Simulation summary

2×1-reconstructed Si(001) with rebonded SB steps, otherwise H-terminated, reaction Ge2H6(g) → GeH3* + GeH3* (dissociative adsorption) at two neighbouring rebonded atoms at a step's foot (bare Ge and bare Ge), 4.73 nm² cell
functional: RPBE//r2SCAN+rVV10
remark: not checked against measurements
binding energy before reaction (negative if bound): 0.02 eV
ΔE<sub>rxn</sub> from the separated reactants to the product: -1.62 eV

clean β-Si<sub>3</sub>N<sub>4</sub>(0001) surface, etch step HBr(g) → Br (on 1 Si) + H (on 1 N) (HBr splitting its H-Br bond, starting over Si and N), 1.50 nm² cell
functional: r2SCAN+rVV10
remark: not checked against measurements; the surface is metastable, as it has a lower form
initial-state adsorption energy E<sub>ads</sub> (negative values indicate binding): -0.87 eV
ΔE from the separated reactants to the product: -3.55 eV

hydroxylated α-quartz SiO<sub>2</sub>(0001) (9.7 geminal silanols/nm²), etch step (*O)2SiF2 + CHF3(g) → (*O)SiF3 + *OCHF2 (CHF3 breaking the Si-O back bond), 1.44 nm² cell
functional: rev-vdW-DF2//r2SCAN+rVV10
remark: not checked against measurements
binding energy of the reactant to the surface (negative if bound): -0.30 eV
reaction energy ΔE<sub>r</sub> (product relative to isolated reactants): 1.62 eV
ΔE<sub>rxn</sub> (separated reactants → product, best site found): 0.96 eV

stepped Cl-covered Si(001)-(2×1) with SB steps of the rebonded type, reaction Si2H6(g) + Cl* → SiH3* + SiH3Cl(g) (exchange with a surface group; the two bonds swap partners) at a surface Si atom that is rebonded to a step, 4.73 nm² cell
functional: HSE06-D3(BJ)//r2SCAN+rVV10
remark: not checked against measurements
binding energy before reaction (negative if bound): -0.40 eV

clean mixed-dimer GaP(001)-(2×4) surface, reaction PH3(g) → PH2* + H* (dissociative adsorption; PH2 goes to the Ga atom and H to the P atom) at the two atoms of one dimer (bare Ga and bare P), 2.36 nm² cell
functional: RPBE//r2SCAN+rVV10
remark: not checked against measurements
binding energy before reaction (negative if bound): -0.29 eV
ΔE<sub>rxn</sub> from the separated reactants to the product: -0.55 eV

clean Si(001)-2×1, with one P atom in the nearest like top site that isn't bonded to the site, reaction SiH3CH3(g) → SiH2CH3* + H* (dissociative adsorption) at the two atoms of one dimer (bare Si and bare Si), 2.36 nm² cell
functional: HSE06-D3(BJ)//r2SCAN+rVV10
remark: not checked against measurements
binding energy before reaction (negative if bound): -0.74 eV
ΔE<sub>rxn</sub> from the separated reactants to the product: -2.48 eV

pristine monoclinic HfO<sub>2</sub>(-111), ligand transfer O* + Hhfac → O-H* + hfac*, which hands hfac to a top Hf atom (originally bonded to 6 O), 1.31 nm² cell
functional: rev-vdW-DF2//r2SCAN+rVV10
remark: not checked against measurements
initial-state adsorption energy E<sub>ads</sub> (negative values indicate binding): -0.94 eV
ΔE from the separated reactants to the product: -2.00 eV
reaction energy (from the separated reactants to the product, in the surface's lowest form found): -2.62 eV

Ge(100)-2×1 covered by OH and H (one each per dimer), same-side OH arrangement along the dimer row, reaction O-H* + Hf(NMe2)4 → O-Hf(NMe2)3* + HNMe2 (first ligand exchange), 1.28 nm² cell
functional: r2SCAN+rVV10
remark: not checked against measurements
binding energy before reaction (negative if bound): -1.31 eV
energy change on going from the separated reactants to the separated products: -1.47 eV
pre-desorption reaction energy, from separated reactants to adsorbed products: -2.68 eV
desorption energy of the gas-phase product: 1.20 eV

otherwise H-covered 4H-SiC(0001), reaction SiH2(g) + CH3* → CH2(SiH3)* (insertion in a surface bond) at a surface Si atom, a neighbouring Si bears H, 0.98 nm² cell
functional: r2SCAN+rVV10
remark: not checked against measurements; a structure isn't fully relaxed
binding energy before reaction (negative if bound): -0.35 eV
ΔE<sub>rxn</sub> from the separated reactants to the product: -2.53 eV

clean GaN (10-10), reaction C3H8(g) → CH(CH3)2* + H* (dissociative adsorption; CH(CH3)2 goes to the Ga atom and H to the N atom) at two bonded surface atoms (bare Ga and bare N), 1.32 nm² cell
functional: ωB97M-V//r2SCAN+rVV10
remark: not checked against measurements
binding energy before reaction (negative if bound): -0.59 eV
ΔE<sub>rxn</sub> from the separated reactants to the product: -1.87 eV

HfF4(100) with one added HfF4 unit, ligand transfer F* + SiHCl(CH3)2 → Cl* + SiHF(CH3)2, which hands Cl to the added Hf atom (originally bonded to 6 F), 1.52 nm² cell
functional: rev-vdW-DF2//r2SCAN+rVV10
remark: not checked against measurements
initial-state adsorption energy E<sub>ads</sub> (negative values indicate binding): -0.64 eV
energy change of reaction, separated reactants to products after desorption: -0.09 eV
energy of the adsorbed product state with respect to the separated reactants: -0.72 eV
desorption energy of the volatile product: 0.64 eV